Crystal  Space group  Theory  Result
Cu3PdO3  P4122  r²SCAN+U+rVV10  formation enthalpy -0.64 eV per atom
MgRu2O5  C2/m  r2SCAN meta-GGA  mass per unit volume 6.07 g cm⁻³; decomposition energy ΔE_d (compound minus competing phases) 51 meV atom⁻¹; cohesive energy E_c 5.15 eV per atom; density of states at the Fermi level 0.30 per eV per atom
MnSr3O5  No. 103  r²SCAN+U  formation enthalpy -2.64 eV per atom
YSi5  No. 1  r2SCAN meta-GGA  net spin moment 0.00 Bohr magnetons per atom
Mg4Ni2SiO8  I4/mmm  HSE06 hybrid DFT  average altermagnetic spin splitting (HSE06) 0.072 eV
Zn3BN3  No. 62  r2SCAN meta-GGA  net spin moment 0.00 Bohr magnetons per atom
WMoO2Cl4  C2/m  r²SCAN+U+rVV10  shear modulus of elasticity 28 GPa; elastic modulus 69 GPa
GaGdO2  No. 26  r2SCAN meta-GGA  mass per unit volume 7.12 g cm⁻³; decomposition energy ΔE_d (compound minus competing phases) 109 meV atom⁻¹; cohesive energy E_c 5.82 eV per atom; density of states at the Fermi level 0.07 per eV per atom